DFT results

MoAlSi (space group Fdd2)
functional: HSE
B0: 197 GPa

Rb2PbSe2O8 (space group R-3m)
functional: MACE-MPA-0 (machine-learned potential)
B0: 29 GPa

MnPd8 (space group I4/mmm)
functional: GGA-PBEsol
B0: 192 GPa

BaPbZr2O6 (space group Imm2)
functional: MACE-MPA-0+D3(BJ) (machine-learned potential)
B0: 138 GPa